Simulation summary

Al3Cu7 (Cm) by PET-OMat-S (machine-learned potential) => min. optical phonon freq. at Γ (imag. as negative) 64.16 cm⁻¹
C6H3F3 (No. 15), at p = 1.5 GPa by r2SCAN+D3(BJ) => min. optical phonon freq. at Γ (imag. as negative) 39.04 cm⁻¹
AgAuNi2Pb4 (No. 10) by GGA-PBEsol => min. optical phonon freq. at Γ (imag. as negative) 41.22 cm⁻¹
HfGeO4 (I41/amd) by r²SCAN => min. optical phonon freq. at Γ (imag. as negative) 115.4 cm⁻¹
S2Sn, two-dimensional crystal by rev-vdW-DF2 => min. optical phonon freq. at Γ (imag. as negative) 190.6 cm⁻¹
Ba2BiPO6 (Fm-3m) by MACE-MPA-0 (machine-learned potential) => min. optical phonon freq. at Γ (imag. as negative) 62.93 cm⁻¹
Al5Sc3 (No. 65) by PET-OMAD-S (machine-learned potential) => min. optical phonon freq. at Γ (imag. as negative) 34.75 cm⁻¹
AlBi3Ni12 (No. 123) by SevenNet-0 (machine-learned potential) => min. optical phonon freq. at Γ (imag. as negative) 43.84 cm⁻¹